First-principles data

Calculations on the Sr_Hf–Ca_Hf pair in monoclinic hafnia with HSE06 hybrid DFT (remark: the host may rearrange around Ca_Hf–Sr_Hf(0); the host may rearrange around Ca_Hf(0); the host may rearrange around Sr_Hf(+2)) yield a binding energy Eb (Fermi level at the host's own trapped hole's level, energy cost of separating the pair) of -0.15 eV. With HSE06 hybrid DFT, we obtain for the Liᵢ–Mg_Si pair in α-quartz silicon dioxide (P3₂21, trigonal) (remark: the host may rearrange around Mg_Si(0)) a binding energy Eb (neutral pair from neutral constituents, energy cost of separating the pair) of 7.01 eV.